DFT results

DFT-PBEsol gives Cs₄TlCl₅ (I4) (ε_[100] = -1.2%, uniaxial) a lowest optical phonon at the zone centre (negative if imaginary) of 33.53 cm⁻¹, a mean electronic relative permittivity of 2.791 and a long-wavelength refractive index (mean over directions) of 1.671.
r2SCAN+D3(BJ) predicts that SnPt₃S₆Se₂ (P3m1) has a hole mass (harmonic mean over directions) of 1.585 m_e.
DFT (r2SCAN) gives TlHPbF₆ (P1) a computed band gap of 1.58 eV.
PET-MAD-S 1.6 (machine-learned potential) gives ordered RaBa₁.₅Sr₀.₅Se₃ (Cm) a transverse speed of sound in a polycrystal of 2.087 km/s and an elastic Debye temperature of 207.4 K.
DFT (r2SCAN) gives NbMoAl (Imma) an energy of formation of -0.20 eV/atom.
WC predicts that MgZn3S4 (P-4m2) has a volume of 20.0 Å³/atom.
hybrid DFT (HSE06) gives Fe3CoNi (Cmcm) (remark: doubtful: it relaxed to a cell whose proportions differ from the given one's by over 8%) a volume of 12.0 Å³/atom.
hybrid DFT (HSE06) gives ordered Sc₀.₂In₀.₆Ga₀.₂N (R3m) a lattice constant a of 3.443 Å, a lattice constant c of 42.14 Å, a density of 6.094 g/cm³, a mean distance to the nearest neighbour of 2.072 Å, a shortest distance from In to its first shell of neighbours of 2.131 Å and a longest distance from In to its first shell of neighbours of 2.172 Å.
hybrid DFT (HSE06) predicts that yttrium oxytelluride (I4/mmm) ((110) plane strained biaxially by +1.6%, remaining dimensions unchanged) has a computed band gap of 1.64 eV.
vdW-DF-cx predicts that NbNi2 (Immm) (+3.6% biaxial strain in the (001) plane, other dimensions held) has a density of states within about 0.2 eV of the Fermi level of 0.773 states/eV per atom, a mean Fermi velocity of 3.691 10⁵ m/s, an energy relative to the unstrained cell of 47.95 meV/atom and a mean in-plane stress, positive in tension of 15.66 GPa.
PET-MAD-S 1.6 (machine-learned potential) gives Ga₄AlBAs₆ (P3m1) an elastic constant C44 of 41.82 GPa, a Poisson's ratio (Hill average) of 0.237, a Vickers hardness (empirical estimate) of 6.883 GPa, a longitudinal speed of sound in a polycrystal of 5.148 km/s, a transverse speed of sound in a polycrystal of 3.022 km/s and an elastic Debye temperature of 360.1 K.
DFT (r2SCAN) gives Li₂MgPbSe₄ (I4̄) a computed smallest direct gap of 1.335 eV.